First-principles data

formula  symmetry  system  theory  remark  substitution energy [eV]
WMo3Se6Te2  Cm  Bi substituting for Se (site 1 of 3), 1 in 12  SevenNet-l3i5 (machine-learned potential)  doubtful: it includes the strain energy of another functional's geometry  1.74